DFT results

## trigonal Hf1 Te6 Ti2 (space group P-31m), two-dimensional structure, 1L nanosheet
PBEsol+DMFT results
largest screened d-shell local moment in the paramagnetic phase: 0.135 μB
maximum equal-time d-shell moment: 1.520 μB
effective mass enhancement: 1.142

## tetragonal Co1 Ge2 Si2 W1 (space group P4/mmm), gallium-on-silicon substitution, 25% Ga doping
DFT (r2SCAN) results
unit-cell edge length a: 3.255 Å
lattice parameter c: 7.705 Å
doped-site bond distance d_avg, averaged over the 10 nearest neighbours: 2.655 Å
relative change in volume per atom: 1.233 %

## tetragonal Co1 Hf1 In1 Ti1 (110) (space group P4mm), t_film = 4.2 Å
DFT (PBEsol) results
surface formation energy: 1.48 J m⁻²

## orthorhombic Hg3 Se1 Te4 Zn2 (010) (space group Imm2), t_film = 8.9 Å
DFT (r2SCAN) results
surface formation energy: 0.21 J m⁻²

## orthorhombic Al2 In1 N4 Sc1 (space group Pmm2), neutral indium vacancy, 32 atoms per supercell
PBE0-1/3 results
remark: doubtful: the run may have ended in a false, metastable or unconverged electronic or spin state
calculated largest Eg near the Fermi energy: 1.868 eV
calculated E_gap (HOMO-LUMO): 0.000 eV

## monoclinic Ir1 P1 S3 Se1 (space group C2/m), two-dimensional structure, 1L nanosheet
HSE06+D3 results
CBM depth below vacuum: 3.83 eV

## triclinic Hf1 S2 Se1 Sn1 Te1 (space group P1)
rev-vdW-DF2 results
atomic volume: 26.3 Å³/atom

## hexagonal Ba1 Ga1 Pd2 (10-10) (space group P6_3/mmc), t_film = 7.6 Å
DFT (r2SCAN) results
mean distance to the closest neighbouring atom: 2.695 Å
slab thickness between the outermost nuclei: 6.224 Å
minimum nearest-neighbour distance: 2.538 Å

## Ti2TaMn (space group P4/mmm)
DFT (PBEsol) results
Debye temperature from elastic constants: 285.2 K

## rhombohedral Al4 Cu3 (space group R3m)
DFT (LDA) results
density of states within about 0.2 eV of the Fermi energy: 0.334 states/eV per atom

## monoclinic Al3 Ni2 Ru2 Ti1 (space group Cm), molybdenum-on-titanium substitution, 1-in-4 replacement
DFT (LDA) results
remark: doubtful: it includes the strain energy of another functional's geometry
substitution energy E_sub: 2.13 eV

## tetragonal Np1 O1 S1 (space group P4/nmm)
PBEsol+SOC results
max. atomic spin moment ms: 2.765 μB
max. abs. orbital moment on a single atom: 2.925 μB

## tetragonal Au4 Ba1 La1 (space group I-4m2)
hybrid DFT (HSE06) results
density of states within about 0.2 eV of the Fermi energy: 0.450 states/eV per atom

## trigonal Ag1 In2 Sc3 (space group P-3m1)
DFT (PBEsol) results
density of states within about 0.4 eV of the Fermi energy: 0.833 states/eV per atom

## monoclinic As2 Nb1 P2 Ta3 (space group Cm)
PET-MAD-S 1.6 (machine-learned potential) results
transverse elastic wave velocity in the polycrystal: 3.130 km/s
Debye temperature from elastic constants: 405.4 K

## trigonal Ag2 Al2 Ga4 Mg3 (space group P-3m1), neutral gallium vacancy (10-fold site), 44 atoms per supercell
r2SCAN+rVV10 results
density of states within about 0.4 eV of the Fermi energy: 0.243 states/eV per atom

## rhombohedral Au4 Cs1 Rb3 (space group R-3m)
HISS results
calculated band gap: 0.65 eV

## monoclinic Ag1 O8 Pd4 (110) (space group C2/m), t_film = 10.4 Å
HSE12s results
remark: doubtful: it includes the strain energy of another functional's geometry
surface formation energy: 1.05 J m⁻²

## hexagonal Ge1 Nb1 Pt1 (space group P-6m2)
rev-vdW-DF2 results
density of states within about 0.4 eV of the Fermi energy: 0.691 states/eV per atom

## tetragonal Rh1 Ta1 Zn2 (space group P4mm), neutral tantalum vacancy, vs. pure elements, 32 atoms/cell
PET-MAD-S 1.6 (machine-learned potential) results
formation enthalpy: 1.68 eV

## rhombohedral Fe2 Ni5 (11-20) (space group R-3m), t_film = 3.7 Å
MACE-MPA-0 (machine-learned potential) results
surface formation energy: 2.26 J m⁻²

## Pb7SSe2Te4 (space group P1), Bi substituting for Te (site 4 of 4), 1 in 8
DFT (LDA) results
calculated E_gap (HOMO-LUMO): 0.000 eV

## trigonal Cd1 Mg1 Se4 Zn2 (space group P3m1), indium-on-zinc substitution (site 1 of 2), 1-in-8 replacement
DFT (PBEsol) results
remark: doubtful: the moment doesn't fit the electron count, so bands are partly filled on this k-mesh
calculated largest Eg near the Fermi energy: 0.676 eV
calculated E_gap (HOMO-LUMO): 0.000 eV

## Mg3Y3AgCuZn (space group P3)
DFT (LDA) results
density of states within about 0.4 eV of the Fermi energy: 0.841 states/eV per atom